First-principles data

r2SCAN+rVV10//rev-vdW-DF2 predicts that the reaction cod* → cyclo[CCH2CH2CHCHCH2CH2CH]* + H* on Rh(100) (cod: 1,5-cyclooctadiene) (remark: not checked against measurements) has a reaction energy E_rxn, non-interacting separate adsorbates of -0.52 eV. HSE06-D3(BJ)//r2SCAN+rVV10 gives the etch step (*N)2(*NH)Si(SH) + HCl(g) → (*N)2(*NH)SiCl + H2S(g) (HCl replacing SH) on NH2/NH-terminated β-Si3N4(0001) (6.0 NH2/nm², 6.0 NH/nm²) (1.50 nm² cell) (remark: not checked against measurements) a reaction energy from separated reactants to separated products of -0.29 eV, a ΔE (separated reactants → adsorbed products) of -0.61 eV and an energy required to desorb the volatile reaction product of 0.32 eV. rev-vdW-DF2//r2SCAN+rVV10 predicts that the reaction O-H* + O-ZnEt* → (O)2Zn* + C2H6 (later ligand exchange; following O-H* + ZnEt2 → O-ZnEt* + C2H6; the grafted Zn is bonded to one O and two OH of the surface) on hydroxylated β-Ga2O3(010) surface (5.8 terminal OH nm⁻², 5.8 bridging OH nm⁻²) (1.37 nm² cell) (remark: not checked against measurements) has an overall reaction energy, products separated of -0.03 eV, a reaction energy with products still adsorbed of -0.30 eV and an energy needed to release the adsorbed product into the gas phase of 0.27 eV. RPBE//rev-vdW-DF2 predicts that the reaction Cu(cyclo[CCHCHCHCH])(P(CH3)3)* → Cu(P(CH3)3)* + cyclo[CCHCHCHCH]* on Al/Cu-terminated η2-CuAl(001) (axes b < c < a) (remark: this method puts whole depositions too far uphill) has a reaction energy E_rxn, non-interacting separate adsorbates of -0.35 eV. r2SCAN+rVV10//rev-vdW-DF2 gives detachment of the CCHCHCHCH ring from Cu(cyclo[CCHCHCHCH])* on Cu(111), with both the ring and Cu remaining adsorbed (remark: this method puts whole depositions too far uphill; an adsorbate's ring lies on the surface, and has nearly left its metal) a reaction energy E_rxn, non-interacting separate adsorbates of 0.71 eV. RPBE//r2SCAN+rVV10 predicts that the reaction BCl3(g) → BCl2* + Cl* (dissociative adsorption) at two top atoms that face each other across a trough (bare Si and bare Si) on Si(110) surface with its remaining dangling bonds terminated by H (1.25 nm² cell) (remark: not checked against measurements) has a ΔE_rxn from the separated reactants to the product of -1.43 eV. RPBE//rev-vdW-DF2 predicts that the reaction Ir(Cp)* → Ir* + (Cp)* on Ir(111) precovered with 3.9 N per nm² (1.03 nm² cell) (remark: this method puts whole depositions too far uphill) has a reaction energy E_rxn, non-interacting separate adsorbates of 1.81 eV. RPBE//rev-vdW-DF2 gives the reaction O2* → 2 O* on Si-terminated ZrSi2(021) (axes c < a < b) (remark: not checked against measurements) a reaction energy E_rxn, non-interacting separate adsorbates of -4.64 eV. r2SCAN on r2SCAN+rVV10 geometries gives the reaction Si-H + HBr → Si-Br + H2 of one molecule with one Si-H bond in amorphous SiC:H dielectric whose H atomic fraction is 42% (represented by Si40C44H60) (mean over 3 typical bonds) (remark: the same calculation in r2SCAN+rVV10 missed its lab check on reaction energies; the glass is a bond-switching model; at some sites it includes a lasting rearrangement of the glass) an E_products − E_reactants (free molecule and empty glass as reactants, byproduct removed to the gas phase) of 0.12 eV. ωB97M-V//r2SCAN+rVV10 predicts that the etch step (*Br)(*SbH)GaBr2 → the surface without it + GaBr3(g) (GaBr3 leaving; once the site has reacted with 3 HBr) on unpassivated GaSb(110) surface (1.58 nm² cell) (remark: not checked against measurements) has a ΔE_rxn including desorption of the products of 1.50 eV. PBE0-D3(BJ) on r2SCAN+rVV10 geometries predicts that the reaction In-O + CH3OH → In-OCH3 + H-O of one molecule with one In-O bond in In2O3 (amorphous) (lowest found in a search over such bonds) (remark: the same calculation in r2SCAN+rVV10 missed its lab check on reaction energies; a learned potential made the glass; the search is unsure in glasses with a metal; the attacked bond doesn't fully break) has an overall reaction energy from the free gas molecule and guest-free glass to the product (negative if downhill) of 0.19 eV. RPBE//r2SCAN+rVV10 gives the reaction SiH2Cl* → SiHCl* + H* (decomposition of an adsorbed fragment; the group's H moves to a surface Ge atom that is three or more bonds from its site, and its Si atom bonds to a surface Ge atom that is two bonds from its site) at the two atoms of one dimer (Ge-SiH2Cl and Ge-Cl) on otherwise clean Ge(001)-2×1 with an in-plane strain of −1.5% (2.48 nm² cell) (remark: not checked against measurements; a state with two lone dangling bonds may have a lower, spin-polarized form; other bonds change too; the reference surface relaxed to a lower form; the surface rearranged as it relaxed) an E_rxn of 0.64 eV. RPBE//rev-vdW-DF2 predicts that the reaction CH3C(C)C(C)CH3* → 2 CH3CC* on Ru/Si-terminated CsCl-type RuSi(110) precovered with 14.4 Si per nm² (0.97 nm² cell) (remark: not checked against measurements; the surface itself rearranges; the layer rearranges into a higher form than its reference, and a lower one may exist) has a reaction energy E_rxn, non-interacting separate adsorbates of 1.69 eV. r2SCAN+rVV10//rev-vdW-DF2 gives CCCC(CF3)O* dissociating to CCCC(CF2)O* + F* on Al/Cu-terminated θ-CuAl2(101) (remark: not checked against measurements; the surface itself rearranges) a reaction energy E_rxn, non-interacting separate adsorbates of -1.07 eV. HSE06-D3(BJ)//r2SCAN+rVV10 predicts that the etch step (*Ge)(*Si)GeCl2 → the surface without it + GeCl2(g) (GeCl2 leaving; once the site has reacted with 1 HCl) on Si0.5Ge0.5(100)-(2×1):Cl (one Cl per dimer atom) (at the Ge that starts bonded to Cl at 2.17, Cl at 2.18, Si at 2.41 and Ge at 2.45 Å, whose 2.41 Å bond breaks, whose 2.45 Å bond breaks, 1.22 nm² cell) (remark: r2SCAN+rVV10 missed its lab check on desorption; includes the strain of a crowded layer; one random arrangement of the alloy) has a ΔE for the reaction giving separated products of 2.21 eV and an energy required to desorb the volatile reaction product of 0.76 eV. r2SCAN+rVV10//rev-vdW-DF2 predicts that the elementary step HCHO* → HCO* + H* on C6H6-covered Mo(110) with 1.7 preadsorbed C6H6 per nm² (1.75 nm² cell) (remark: not checked against measurements) has a reaction energy E_rxn, non-interacting separate adsorbates of -0.53 eV.